formula  symmetry  system  functional  remark  result
tetragonal Cr3B2 (chromium boride)  P4/mbm  (1 0 1) slab, 7.6-Å-thick slab  SevenNet-l3i5 (machine-learned potential)  -  surface formation energy 4.37 J/m^2
tetragonal intermetallic HfRh4Zn2Ga  P4/mmm  V_Hf⁰ center, 32-atom supercell, elemental reference states  vdW-DF2  doubtful: it includes the strain energy of another functional's geometry  E_form 2.68 eV
monoclinic P5Sb(0 0 1) surface  P21/m  5.4-Å-thick slab  hybrid DFT (HSE06)  -  theoretical VBM–CBM gap 1.20 eV
triclinic Mo2S5Se3V2  P1  In_Mo center (next to 3 S and 3 Se), site fraction 1/4  r2SCAN+D3(BJ)-ATM  -  DOS spin polarization near EF -5.04 %; highest spin magnetic moment among all atomic sites 0.950 Bohr magnetons